Compound & Space group & Case & Method & Remark & Surface energy γ [J/m2] \\
\hline
TiMo(010) surface & Pmmn, #59 & film 4.7 angstroms in thickness & DFT (PBEsol) & - & 2.7 \\
NiBi2 & Pa-3 & (110) surface, 9.2 Å film & r²SCAN+rVV10 & doubtful: it includes the strain energy of another functional's geometry & 0.7 \\
Ag$_{3}$Te$_{2}$(001) surface & P-42$_{1}$m, #113 & film 10.2 angstroms in thickness & hybrid DFT (HSE06) & doubtful: it includes the strain energy of another functional's geometry & 0.2 \\
TiV6Mo5 & Cmmm & (010) surface, 19.4 Å film & DFT (r2SCAN) & - & 2.8 \\
RbAu$_{2}$PSe$_{4}$(010) surface & I222, #23 & film 4.0 angstroms in thickness & DFT (r2SCAN) & - & 0.1 \\
CaMg$_{2}$Cu$_{4}$(100) surface & I4/mmm, #139 & film 13.1 angstroms in thickness & PET-OMat-S (machine-learned potential) & - & 1.1 \\
Pb$_{2}$Ti$_{3}$O$_{8}$(110) surface & C2/m, #12 & film 10.6 angstroms in thickness & LDA+U & doubtful: it includes the strain energy of another functional's geometry & 0.9 \\
TaPt$_{2}$Ni(100) surface & Pmmn, #59 & film 11.0 angstroms in thickness & DFT (PBEsol) & - & 2.3 \\
SnGe$_{4}$S$_{2}$Te$_{3}$(11-20) surface & R3m, #160 & film 6.1 angstroms in thickness & PET-OMAD-S (machine-learned potential) & - & 0.5 \\
potassium tetrachloroferrate(III) & P2$_{1}$/c, #14 & (001)-oriented surface, film 9.7 angstroms in thickness & r²SCAN+rVV10 & doubtful: it includes the strain energy of another functional's geometry & 0.1 \\
distrontium cerate(010) surface & Pbam, #55 & film 5.1 angstroms in thickness & hybrid DFT (HSE06) & - & 0.9 \\
HfNb$_{2}$VN$_{4}$(11-20) surface & P3m1, #156 & film 4.4 angstroms in thickness & vdW-DF3-opt1 & doubtful: it includes the strain energy of another functional's geometry & 2.7 \\
CaPdCuGa$_{2}$(100) surface & I-4m2, #119 & film 8.5 angstroms in thickness & DFT-LDA & - & 1.2 \\
NiAu$_{4}$(110) surface & I4/m, #87 & film 13.4 angstroms in thickness & DFT (r2SCAN) & - & 1.2 \\
AgCu$_{7}$(110) surface & P4/mmm, #123 & film 7.4 angstroms in thickness & DFT (PBEsol) & - & 1.6 \\
Pb2Sn2S3Te & P-1 & (100) surface, 6.9 Å film & DFT (r2SCAN) & doubtful: the cells may differ in a second way, such as a distortion that only some of them made, so their differences needn't come from the stated change & 0.5 \\
HfTi4MoN6 & C2/m & (100) surface, 13.6 Å film & optB86b-vdW & doubtful: it includes the strain energy of another functional's geometry & 2.8 \\
IrCo$_{4}$Al$_{5}$(100) surface & Cmmm, #65 & film 8.1 angstroms in thickness & DFT (PBEsol) & - & 2.4 \\
WPd$_{4}$(001) surface & I4/m, #87 & film 7.6 angstroms in thickness & WC & doubtful: it includes the strain energy of another functional's geometry & 2.5 \\
ZrTiZnGa(100) surface & I-4m2, #119 & film 4.1 angstroms in thickness & r²SCAN+D3(BJ)-ATM & - & 1.9 \\
FePd3Cu & Cmcm & (100) surface, 3.9 Å film & r²SCAN+rVV10 & - & 2.1 \\
cubic NaO$_{3}$Cl(001) surface & - & film 9.9 angstroms in thickness & DFT (r2SCAN) & - & 0.2 \\
Ta3Nb4 & I4/mmm & (110) surface, 9.3 Å film & DFT (PBEsol) & - & 2.4 \\
YRhZn & P-62m & (10-10) surface, 18.3 Å film & DFT (PBEsol) & - & 1.5 \\